We ran r2SCAN on Ga2In3As2Sb3 [#160] and found that its heat of formation is -0.28 eV atom⁻¹.
We ran r2SCAN+rVV10 on SnPbCdO2Cl2 [Cm] and found that its heat of formation is -1.42 eV atom⁻¹.